DFT results

| compound | space group | case | theory | computed lowest direct band-gap energy E_dir [eV] |
|---|---|---|---|---|
| AgPS3 | C2/m | (110) surface, 11.3 Å film | PBE+D3 | 1.645 |